Calculated properties

formula	space group	system	functional	computed highest occupied to lowest unoccupied eigenvalue gap [eV]
GaAl$_{5}$PAs$_{5}$	R3	neutral arsenic vacancy (site 1 of 3), supercell size: 24 atoms	vdW-DF2	0.000